Calculated properties

Crystal & Symmetry & Theory & net magnetization [μ_B/atom] \\
\hline
Ba$_2$Mn$_2$Ni$_2$Sb$_3$As & C2 & vdW-DF-cx & 0.63 \\